HSE gives Au2Ga2TeSe3 (C2) (remark: doubtful: the cell and its end members may not have kept one structure) an enthalpy of mixing ΔH_mix from the I-42d end members AuGaTe2 and AuGaSe2 of 3.249 meV/atom.

HSE predicts that orthorhombic GaAuTeSe (I212121, #24) (remark: doubtful: the cell and its end members may not have kept one structure) has an enthalpy of mixing ΔH_mix from the I-42d end members AuGaTe2 and AuGaSe2 of 15.81 meV/atom.